Computed values

compound	system	method	⁶⁹Ga quadrupole coupling constant [MHz]	local spin population from Voronoi analysis [electrons]
hexagonal gallium nitride	K atom occupying a Ga lattice site (K_{Ga}), charge -1, spin 1/2, about Cs symmetry, nucleus: Ga with 4 N at 1.93 to 1.95 Å, 4.59 Å from the atom with the most spin, mean of 2 alike	PBEsol on HSE06 geometries	-3.03	0.004